Simulation summary

crystal, symmetry, functional, energy of formation [eV per atom]
AgCu2AsS4, Pmn21, HSE, -0.27